First-principles data

[r2SCAN+SOC] orthorhombic copper titanium germanide CuTiGe (010) (space group Pnma), 7.6-Å-thick slab: density of states within about 0.2 eV of the Fermi level = 0.748 states/eV per atom
[HISS] HfCrSi (space group Pnma), (001) surface, 11.7 Å film: density of states within about 0.2 eV of the Fermi level = 0.366 states/eV per atom
[PBEsol] tetragonal intermetallic MgSc2Sn2 (100) (space group P4/mbm), 11.1-Å-thick slab: density of states within about 0.2 eV of the Fermi level = 0.705 states/eV per atom
[PBEsol] α-WB (100), 7.8-Å-thick slab: density of states within about 0.2 eV of the Fermi level = 0.598 states/eV per atom
[HSE06] rock-salt ThN (space group Fm-3m): density of states within about 0.2 eV of the Fermi level = 0.393 states/eV per atom, mean Fermi velocity = 8.993 10⁵ m/s
[HSE06] ScGaAl (space group Pnma), (100) surface, 9.9 Å film: density of states within about 0.2 eV of the Fermi level = 0.544 states/eV per atom
[HSE06] Nb3N (space group Pnma), (100) surface, 11.0 Å film: density of states within about 0.2 eV of the Fermi level = 0.342 states/eV per atom
[LDA] Ca2AgCu2 (space group C2/c): density of states within about 0.2 eV of the Fermi level = 0.431 states/eV per atom
[r2SCAN] hexagonal V4C2PS (11-20) (space group P-6m2), 6.1-Å-thick slab: density of states within about 0.2 eV of the Fermi level = 0.833 states/eV per atom
[LDA] orthorhombic strontium iridium copper silicide Sr2Ir2CuSi3 (010) (space group Amm2), 4.2-Å-thick slab: density of states within about 0.2 eV of the Fermi level = 0.412 states/eV per atom
[v2-sregTM] Ni3Sn-type Ti3In (10-10), 10.1-Å-thick slab: density of states within about 0.2 eV of the Fermi level = 1.463 states/eV per atom
[r2SCAN] tetragonal intermetallic Y3Ru2In (110) (space group P4/mmm), 9.7-Å-thick slab: density of states within about 0.2 eV of the Fermi level = 0.751 states/eV per atom
[PBEsol] monoclinic zirconium titanium telluride ZrTi2Te4 (space group C2/m): density of states within about 0.2 eV of the Fermi level = 0.667 states/eV per atom
[PBEsol] tetragonal intermetallic Sc5RuAu4 (110) (space group P4/mmm), 9.3-Å-thick slab: density of states within about 0.2 eV of the Fermi level = 0.785 states/eV per atom
[LDA] trigonal BaSi2 (10-11) (space group P-3m1), 11.6-Å-thick slab: density of states within about 0.2 eV of the Fermi level = 0.452 states/eV per atom
[PBEsol] tetragonal intermetallic FeCo3 (100) (space group I4/mmm), 8.7-Å-thick slab: density of states within about 0.2 eV of the Fermi level = 1.183 states/eV per atom, spin polarisation near the Fermi level = -62.60 %, largest spin moment on one atom = 2.848 μB
[r2SCAN] rhombohedral intermetallic Sc4Cu2ZnAl (space group R-3m): density of states within about 0.2 eV of the Fermi level = 0.700 states/eV per atom
[HSE06] orthorhombic yttrium platinum germanide YPt4Ge (001) (space group Pmma), 13.7-Å-thick slab: density of states within about 0.2 eV of the Fermi level = 0.290 states/eV per atom
[LDA] orthorhombic yttrium manganese silicide YMn4Si2 (110) (space group Cmmm), 14.7-Å-thick slab: density of states within about 0.2 eV of the Fermi level = 0.853 states/eV per atom
[r2SCAN+SOC] ZrPd4Zn5 (space group P4/mmm), (110) surface, 4.3 Å film (remark: doubtful): density of states within about 0.2 eV of the Fermi level = 0.588 states/eV per atom
[PBEsol] orthorhombic intermetallic Fe7Co (110) (space group Fmmm), 4.0-Å-thick slab: density of states within about 0.2 eV of the Fermi level = 1.335 states/eV per atom, spin polarisation near the Fermi level = -44.33 %, largest spin moment on one atom = 2.646 μB
[r2SCAN+SOC] rhombohedral intermetallic La2Zr3Zn2 (space group R3m): density of states within about 0.2 eV of the Fermi level = 0.727 states/eV per atom
[optB88-vdW] tetragonal magnesium lanthanum palladium silicide MgLaPdSi2 (100) (space group I-4m2), 6.3-Å-thick slab: density of states within about 0.2 eV of the Fermi level = 0.695 states/eV per atom
[HSE12s] tetragonal nickel tin telluride Ni6SnTe2 (100) (space group I4mm), 7.5-Å-thick slab: density of states within about 0.2 eV of the Fermi level = 0.442 states/eV per atom
[PBEsol] tetragonal intermetallic TaNb4Ga3 (101) (space group I4/mcm), 4.5-Å-thick slab (remark: doubtful: the average over energy may be far from the value at the Fermi level itself, and can even change the other way): density of states within about 0.2 eV of the Fermi level = 0.732 states/eV per atom
[r2SCAN] tetragonal intermetallic NbAu4 (110) (space group I4/m), 4.5-Å-thick slab: density of states within about 0.2 eV of the Fermi level = 0.845 states/eV per atom
[HSE06] NaCl-type CeSb: density of states within about 0.2 eV of the Fermi level = 0.093 states/eV per atom, spin polarisation near the Fermi level = 0.16 %, largest spin moment on one atom = 0.991 μB [measured: ordered moment 2.06 μB (NaCl structure, for Ce)]
[MVS] Y2Pt2In3 (space group C2/m), (001) surface, 13.6 Å film: density of states within about 0.2 eV of the Fermi level = 0.522 states/eV per atom
[r2SCAN] trigonal iridium nickel antimonide IrNi2Sb6 (10-10) (space group P-31m), 11.5-Å-thick slab: density of states within about 0.2 eV of the Fermi level = 0.510 states/eV per atom
[r2SCAN] tetragonal intermetallic MoCo3Al2 (110) (space group P4/mmm), 9.7-Å-thick slab: density of states within about 0.2 eV of the Fermi level = 0.697 states/eV per atom
[r2SCAN] tetragonal ZrCoBC (space group P4/nmm): density of states within about 0.2 eV of the Fermi level = 0.292 states/eV per atom
[HSEsol] TaNb4CN4 (space group I4mm), (110) surface, 8.8 Å film: density of states within about 0.2 eV of the Fermi level = 0.340 states/eV per atom